ωB97M-V/SMD//B3LYP-D4 predicts that the first transition state in the aqueous oxidation of the Si-As bond of SiH2(OH)-AsH2 (a cluster model of arsenic-doped silicon) by H2O2 with F⁻ (3 further explicit waters, etchant at 1 mol/L, its parts already together, multistep oxidation; at this point: Si-F forms) has a Si-As WBO (bond to leaving group) of 0.95, a partial charge on the central Si from IAO population analysis of 0.98 e, a q_IAO(leaving As) of -0.11 e and a Wiberg index for the partially formed Si-F bond of 0.15. ωB97M-V/SMD//B3LYP-D4 gives the second transition state in the aqueous cleavage of the Si-As bond of SiF3-AsH2 (a cluster model of arsenic-doped silicon) by F⁻ (3 further explicit waters, etchant at 1 mol/L, associative path; at this point: Si-O forms) a Si-As WBO (bond to leaving group) of 0.84, a partial charge on the central Si from IAO population analysis of 1.76 e, a q_IAO(leaving As) of -0.19 e and a Wiberg index for the partially formed Si-O bond of 0.09.